First-principles data

Formula	Space group	Method	Remark	Result
Hf$_7$S$_{24}$Sb$_4$TaTl$_3$	P312	r²SCAN	-	volumetric mass density 4.90 g/cm^3; energy of cohesion 4.78 eV/atom
(10$\bar{1}$7)-oriented BrPSn$_2$ surface	R$\bar{3}$m	r2SCAN+rVV10	perhaps lowered by a distortion	specific surface energy 0.29 J/m²